With MS-PBEl, we obtain for AlLaPd (space group P-6m2, no. 187) a density of states within about 0.2 eV of the Fermi level of 0.821 states/eV per atom and a mean Fermi velocity of 4.357 10⁵ m/s.
With PBEsol, we obtain for Mn3Fe3Co2Pd2 (space group P4mm) a density of states within about 0.2 eV of the Fermi level of 1.067 states/eV per atom, a spin polarisation near the Fermi level of -1.20 % and a largest spin moment on one atom of 3.346 μB.
With PBEsol, we obtain for GaMn4Zn (space group Cmmm, no. 65) (at the lattice parameters of Mn4GaAl) a density of states within about 0.2 eV of the Fermi level of 0.884 states/eV per atom.
With r2SCAN+rVV10+SOC, we obtain for Bi3S4 (space group R-3m, no. 166) a density of states within about 0.2 eV of the Fermi level of 0.343 states/eV per atom.
Calculations on IrNi3Si4Zr2 (space group P-4m2, no. 115) (+1% equibiaxial strain in (001)) with PBEsol yield a density of states within about 0.2 eV of the Fermi level of 0.387 states/eV per atom.
Calculations on Co4IrTa (space group F-43m, no. 216) (-0.75% equibiaxial strain in (001)) with r2SCAN yield a density of states within about 0.2 eV of the Fermi level of 0.928 states/eV per atom, a spin polarisation near the Fermi level of -55.90 % and a largest spin moment on one atom of 1.917 μB.
With optB88-vdW, we obtain for NaCl-type HgSe (P = 4.5 GPa) a density of states within about 0.2 eV of the Fermi level of 0.522 states/eV per atom and a mean Fermi velocity of 6.815 10⁵ m/s.
Calculations on AuPt3 (space group Pm-3m, no. 221) with LDA yield a density of states within about 0.2 eV of the Fermi level of 1.033 states/eV per atom and a mean Fermi velocity of 4.073 10⁵ m/s.